First-principles data

Task: estimate the r²SCAN result for a statistically disordered mixed crystal of Ba2LaRu0.75Bi0.25O6 (P-1).
Answer: E_f -2.64 eV per atom

Q: What does r2SCAN with HSE06 band edges give for K on Ba's site in Ba2TiSnO6 (Fm-3m) (remark: further charges may be stable)?
A: The number of unpaired spins in charge state 0 is 1 and the number of unpaired spins in charge state -1 is 0.00.

Q: What does r2SCAN+U give for Ba2Ni3O8 (C2/m)?
A: The E_above_hull is 184 meV atom⁻¹ and the crystal density is 5.65 g/cm3.

Q: What does HSE06 give for a vacancy of Hf next to interstitial H in HfSiO4 (I41/amd) (remark: v_Hf–H_i(-5) may not be converged; shallow levels aren't counted)?
A: The lower limit of the stable charge-state range is -5 e.

Task: estimate the r²SCAN result for a neutral missing O atom (v_O) in La2SiO4Se (Pbcm) (site 8e at 0.23 0.58 0.03, O-rich).
Answer: unrelaxed formation energy E_f 6.21 eV and total magnetic moment change ΔM 0.0 μB

Q: What does r2SCAN+rVV10 give for a random alloy of Sb0.75Bi1.25Se3 (Pnma)?
A: The E_f is -0.38 eV per atom.

Task: estimate the r²SCAN result for a (110)-oriented pyrite-type OsS2 surface (S-terminated, with Os2S2 beneath).
Answer: surface formation energy 1.80 J/m²

Task: estimate the r²SCAN result for BaV2O6 (C222).
Answer: distance between the nearest vanadium and oxygen atoms 1.63 Å and distance between the nearest barium and oxygen atoms 2.74 Å

Task: estimate the r2SCAN with HSE06 band edges result for Li at the Mg position (Li_Mg) in Mg2CdZnS4 (I-42m).
Answer: zero-phonon line for electron capture in charge state 0 2.60 eV, structural relaxation energy after a defect of charge 0 captures an electron 0.72 eV, mean phonon energy of the q → q − 1 electron-capture transition with q = 0 30 meV, lower limit of the Huang-Rhys parameter for electron capture at q = 0 24.5, classical barrier for nonradiative electron capture in the 0 charge state 1.21 eV and luminescence peak if a centre of charge 0 captures an electron radiatively 1.87 eV

Q: What does r2SCAN with HSE06 band edges give for Mg at the Cu position (Mg_Cu) in CaCuAs (P6_3/mmc)?
A: The (+/0) defect level above the top of the valence band is 0.49 eV and the (+/0) defect level below the bottom of the conduction band is 0.02 eV.

Q: What does r²SCAN give for a (130)-oriented MgGaF5 surface (C222_1) (F-terminated, with F and Ga beneath)?
A: The surface formation energy is 0.75 J/m².

Task: estimate the DD-RSH-CAM result for H in an interstitial position (H_i) in BaSn(PO4)2 (C2/m).
Answer: (+/-) defect level above the top of the valence band 6.31 eV and (+/-) defect level below the bottom of the conduction band 2.20 eV